[optB86b-vdW+U] CuSiO3 [Pmma], Li substituting for Si, Li doping level: 12.5% (remark: not the ground state): total magnetic moment per cell = 7.083 μB, highest spin moment of any atom = 0.769 μB
[rVV10] VZr2S4Te2 [Cm], free-standing 2D crystal, 2 monolayers: magnetic moment = 0.14 μB per atom
[PET-OMAD-S (machine-learned potential)] NbTl2CsTe4 [I-42m], (001) surface plane, 18.0 Å slab: γ_surf = 0.09 J m⁻²
[rev-vdW-DF2] BaSiSe3 [C2/m], (001) surface plane, 16.0 Å slab: theoretical E_gap = 2.27 eV
[r²SCAN+D4] AuNa2Rb3Sb2 [R-3m], (11-20) surface plane, 11.5 Å slab: electron affinity χ = 1.91 eV
[DFT-r2SCAN] V3NbO8 [C2/m]: ΔH_f = -2.65 eV atom⁻¹
[DFT (LDA)] Al3As2Sb [P63mc], (10-10) surface plane, 10.7 Å slab (remark: doubtful: it includes the strain energy of another functional's geometry): γ_surf = 0.68 J m⁻²
[DFT (LDA)] Bi3Sb3S2Te7 [P1], sheet, 2 layers (remark: doubtful): electron affinity χ = 4.50 eV